Computed values

We ran HSE06 hybrid DFT on a-InGaZnO (In:Ga:Zn = 2:1:3) with one O atom replaced by F (at an O site originally bonded to Ga at 1.78 Å, Zn at 1.88 Å, Zn at 1.97 Å) (remark: a learned potential made the glass; not checked against measurements; one site in one model) and found that its transition level below conduction band (+1/-1) is -0.69 eV.
We ran PBE0-D3(BJ)//ωB97X-D3(BJ) on the gas-phase dissociative electron attachment e⁻ + GaMe2(NCO) → GaMe(NCO) + CH3⁻ (remark: not checked against measurements) and found that its thermochemical threshold energy at 0 K is 3.19 eV.
We ran PBE0-D3(BJ)//ωB97X-D3(BJ) on the dissociative attachment process e + (SiH$_3$)$_2$O → H + SiH$_2$(OSiH$_3$)⁻ in the gas phase (remark: not checked against measurements) and found that its thermochemical threshold energy at 0 K is 2.34 eV.
We ran HSE06 on r²SCAN+rVV10 geometries on wurtzite GaN with Yb on 25% of the cation sites (stress-free, one quasi-random Ga36Yb12N48 cell, lowest unconstrained path found for polarization reversal in 48 formula units) (remark: 4f levels left out) and found that its calculated band gap (at the transition state) is 2.88 eV.
When a surface N atom (bonded to 3 Al, and to Al of the adsorbate; 0.2 Å above the adsorbate-free surface's top heavy atom; one of 2 alike) beside reacted AlMe2Cl (split into CH3AlCl (on Al and N) and CH3 (on Al)) on bare AlN(10-10) (coverage 1.08 per nm²) is calculated with PBEsol ΔSCF on r²SCAN+rVV10 geometries (remark: its lab check passed, but had no case like this; other products may be lower), the core-level N 1s binding energy (from the vacuum level of the adsorbate-free surface, calibrated to one measured line) is 401.51 eV and the core-level N 1s binding-energy shift (relative to the substrate's own line) is 0.15 eV.
We ran r2SCAN meta-GGA on Si on W's site in WO3 [P21/c] (remark: this charge state isn't settled) and found that its distance from the Si atom to its nearest neighbour, O (charge +1) is 1.65 Å, its displacement of the Si atom from the lattice site (charge +1) is 0.59 Å, its distance from the Si atom to its nearest neighbour, O (charge -2) is 1.70 Å and its displacement of the Si atom from the lattice site (charge -2) is 0.03 Å.
When a C atom (in C5H6F3O2; bonded to H, O and 2 C) of reacted trifluoroacetylacetone (enol) (turned into C5H6F3O2 (with H from the slab, on Si)) on 2×1-reconstructed Si(100) slab with both atoms of every dimer singly H-terminated (coverage 0.85 per nm²) is calculated with r²SCAN ΔSCF on r²SCAN+rVV10 geometries (remark: not checked against measurements; other products may be lower), the core-level C 1s binding-energy shift (relative to C bonded to O and 2 C in gaseous Htfac, 1.24, 1.41 and 1.54 Å from its heavy neighbours) is -1.92 eV, the initial-state part of the C 1s shift (relative to C bonded to O and 2 C in gaseous Htfac, 1.24, 1.41 and 1.54 Å from its heavy neighbours) is -0.49 eV and the final-state (screening) part of the C 1s shift (relative to C bonded to O and 2 C in gaseous Htfac, 1.24, 1.41 and 1.54 Å from its heavy neighbours) is -1.43 eV.
We ran LAK on r²SCAN geometries on an O atom (neighbours Ga at 1.85 Å (which has 3 O), Zn at 2.04 Å (5 O), Zn at 2.06 Å (4 O), Zn at 2.09 Å (4 O); 2.77 Å from the defect) at an O vacancy (charge +1; the missing O was bonded to 2 In and 1 Ga; nearest metals Ga at 1.9 Å, In at 1.9 Å, In at 2.5 Å, Zn at 3.2 Å and In at 3.5 Å) in low-density non-crystalline InGaZnO$_4$ (mass density 5.53 g/cm³) (remark: not checked against measurements; a learned potential made the glass; this form is never the stable one in HSE06) and found that its isotropic ¹⁷O hyperfine coupling is -56.5 MHz, its principal ¹⁷O hyperfine value (smallest in size) is -43.3 MHz, its principal ¹⁷O hyperfine value (middle in size) is -43.5 MHz and its principal ¹⁷O hyperfine value (largest in size) is -82.6 MHz.
We ran r2SCAN meta-GGA on C incorporated interstitially at the interface of a commensurate heterostructure of tetragonal WSi$_2$(110) and Ta-terminated WC-type TaN(0001) (one solute atom per 0.71 nm², matched at 4:9 surface cells, rotated by 0.2°, TaN strained by 3.1% and 2.3%) (remark: not checked against measurements; an idealized interface, with no sites tried inside the TaN) and found that its segregation energy from an interstitial site in bulk WSi2 (negative if bound) (most stable site) is -4.56 eV.
When atomic fluorine adsorbed on the Al–Ni-terminated (110) surface of NiAl (the most weakly bound atom of an adsorbed layer of 10.0 F atoms/nm² (7 per cell), with the others left on the surface, most stable site) is calculated with rev-vdW-DF2 (remark: metastable, as a structure with a displaced host atom lies lower), the height of F above the clean surface's top atoms is 0.90 Å, the distance from F to the nearest Al is 1.79 Å, the distance from F to the nearest Ni is 2.20 Å, the distance from F to the nearest other F of the layer is 2.56 Å and the Bader charge of F is -0.83 e.
We ran transition-state theory on optB88-vdW//r²SCAN+rVV10 (no better than guessing on published processes) on the initial uptake of bis(tert-butylimido)bis(dimethylamido)molybdenum after the inhibitor 3-hexyne (100 Pa; a full layer wherever it stays) on bare TiN(100) against amorphous Al$_2$O$_3$ terminated by 7.2 OH per nm² (precursor at 10 Pa) (remark: r2SCAN+rVV10 missed its lab check on sticking probabilities; first steps on ideal surfaces, not a film's selectivity; one patch of a glass that a learned potential made; the slab has a lower form; this approach missed its lab check on selectivity; uptake on TiN(100) is rough) and found that its log10 of the uptake rate on TiN(100) over that on Al2O3 (150 °C) is -27.7 and its log10 of the uptake rate on TiN(100) over that on Al2O3 (250 °C) is -25.1.
When SiCl2F2 adsorbed on Si-terminated IrSi(011) (axes b < a < c) is calculated with rev-vdW-DF2, the longest F-Si bond length within the adsorbate is 1.59 Å and the Si-Cl bond length within the adsorbate is 2.02 Å.
When interstitial Li in rhombohedral GeTe (in the growth that favours it most, with chemical potentials relative to the elements of -1.77 eV for Li) is calculated with r²SCAN+rVV10 with HSE06 band edges + a hydrogenic model with r²SCAN's band mass (remark: a lower state may be missing; not checked against measurements), the formation energy with Fermi level at valence band top (charge 0) is 1.67 eV.
We ran rev-vdW-DF2//r²SCAN+rVV10 on the reaction MoCp2H2 → C10H11Mo* + H* (by C-H scission; MoCp2H2 = bis(cyclopentadienyl)dihydridomolybdenum) at a full inhibitor layer of butanethiol (bound by BuSH → C4H9* + S* + ½ H2; 2.7 per nm²) on bare tungsten(110) (1.48 nm² cell) (remark: not checked against measurements; the inhibitors move aside, over an unknown barrier; the top may be a constrained point on the way into the layer) and found that its transition-state energy (relative to the separated reactants) is 0.42 eV.
We ran rev-vdW-DF2//r²SCAN+rVV10 on dichlorobis(cyclopentadienyl)hafnium adsorbed on a full inhibitor layer of acetic acid (bound by AcOH + OH* → C2H3O2* + H2O; 6.7 per nm²), less one molecule per cell, on OH-terminated amorphous HfO$_2$ (6.7 OH nm⁻²) (1.19 nm² cell) (remark: not checked against measurements; a better pose may have been missed; one patch of a glass that a learned potential made) and found that its molecular adsorption energy (negative if bound) is -0.68 eV.
When the SiH(SiH$_3$)F-SiH$_3$ + HO$_2$⁻ reaction in water (Si–Si bond oxidation, silicon cluster model) (3 further explicit waters, etchant at 1 mol/L, an alternative to the lowest path found, multistep oxidation) is calculated with ωB97M-V/SMD//B3LYP-D4 (remark: this method missed its lab check; rough, as a constrained structure stands in for a saddle), the Gibbs energy barrier at 25 °C (largest rise from the reactants or any minimum reached first) is 48.2 kJ/mol.
We ran scalar-relativistic CCSD(T) on a free pair of neutral rhodium and tungsten atoms (lowest electronic state found, head-on collision, by centre-of-mass energy) (remark: not checked against measurements; less sure, as one determinant describes the pair poorly) and found that its distance of closest approach (at 300 eV) is 0.945 Å.
We ran r2SCAN meta-GGA on Si at the Σ5 (310)[001] symmetric tilt grain boundary in fcc Al (most stable site, one solute atom per 1.01 nm²) and found that its shortest Si-Al distance from the solute is 2.53 Å, its Bader charge of the Si solute is -2.08 e and its Voronoi volume of the Si solute is 16.3 Å³.
We ran HSE06 on r²SCAN geometries on an O atom (bonded to 3 Zn; 3.25 Å from the defect) at an O vacancy holding two H (charge 0; as two H on metals; the missing O was bonded to 4 Zn; nearest metals Zn at 1.7 Å, Zn at 1.8 Å, Zn at 2.8 Å, Zn at 2.9 Å and Zn at 3.7 Å) in amorphous GaZnO_x (Ga/Zn = 1/5) (remark: such values missed their lab check; a learned potential made the glass) and found that its quadrupole coupling C_Q of ¹⁷O is 4.82 MHz.
When an O atom (bonded to 1 In, 1 Ga and 1 Zn; to 2 In, 1 Ga and 1 Zn without the defect; 3.42 Å from the defect) at an O vacancy holding one H (charge -1; as H on metal; the missing O was bonded to 1 In, 1 Ga and 1 Zn; nearest metals In at 2.2 Å, In at 2.6 Å, Ga at 3.3 Å, Zn at 3.6 Å and Ga at 3.8 Å) in a-In–Ga–Zn–O with cation ratio In:Ga:Zn = 2:1:1 is calculated with r2SCAN meta-GGA (remark: such values missed their lab check; a learned potential made the glass; it may ionize in a larger cell; metals trap two of the electrons, and in HSE06 such forms are almost never as stable as charge +1; includes a lasting rearrangement of the glass), the quadrupole coupling C_Q of ¹⁷O is 3.38 MHz and the field-gradient asymmetry η is 0.28.
We ran r²SCAN+rVV10//rev-vdW-DF2 on the reaction RhCl(PF3)* → RhCl* + PF3* on Rh(111) (remark: this method puts whole depositions too far uphill; the slab's lower magnetic state isn't used) and found that its reaction energy (each species adsorbed separately) is 0.29 eV.
We ran r2SCAN meta-GGA on an O atom (bonded to 2 In and 1 Zn; 2.93 Å from the defect) at an O vacancy (charge +2; the missing O was bonded to 2 In and 2 Zn; nearest metals Zn at 2.0 Å, Zn at 2.4 Å, In at 2.4 Å, In at 2.7 Å and Zn at 3.0 Å) in amorphous In-Ga-Zn oxide (In:Ga:Zn = 5:1:6) (remark: not checked against measurements; a learned potential made the glass; without the cell's charged background, about 0.2 eV higher per unit of positive charge; with the core hole its sign may differ) and found that its initial-state O 1s binding-energy shift (relative to its element's mean in the defect-free film) is 0.41 eV and its initial-state O 1s binding-energy shift (relative to the same atom without the defect) is 0.61 eV.
When interstitial molecular O$_2$ in amorphous indium gallium oxide (In:Ga = 1:5) (at a site beside a void where it rests at charge 0 as a triplet O2 molecule, with O bonded to no metal, and O bonded to no metal) is calculated with DD-PBE0 (remark: a learned potential made the glass; not checked against measurements, and a related check on crystals missed; one site in one model; includes a lasting rearrangement of the glass), the effective correlation energy U is 0.34 eV.
We ran HSE06 hybrid DFT on substrate-free 1L 2H-MoSe$_2$ with one Se adatom (remark: not checked against measurements) and found that its binding energy of the free neutral atom to the sheet (positive if bound) is 1.05 eV.